Calculations on the reaction [C5H5N]* + Ru(PhEt)(Et-chd) → [C5H5N]Ru(PhEt)* + Et-chd (Ru(PhEt)(Et-chd) = (1-ethyl-1,4-cyclohexadiene)(ethylbenzene)ruthenium) at a full inhibitor layer of pyridine (bound by pyridine → pyridine*; 2.5 per nm²) on bare Ru(0001) (1.57 nm² cell) with optB88-vdW//r2SCAN+rVV10 (remark: not checked against measurements; from a constrained structure, not a true saddle) yield a transition-state energy referenced to the reactants at infinite separation of 0.96 eV and a barrier height measured from the adsorbed state of 2.17 eV.
With rev-vdW-DF2//r2SCAN+rVV10, we obtain for the reaction MoCl5 → MoCl4* + Cl* at a full inhibitor layer of 1-hexene (bound by BuCHCH2 → C6H11* + ½ H2; 3.4 per nm²), less one molecule per cell, on bare W(110) (1.48 nm² cell) (remark: not checked against measurements; an unconfirmed saddle; the inhibitors move aside, over an unknown barrier) a transition-state energy referenced to the reactants at infinite separation of -2.29 eV, a barrier height measured from the adsorbed state of 0.10 eV and a transition-state energy difference between the inhibited and uninhibited surfaces (inhibited − uninhibited, each at its best site) of 3.85 eV.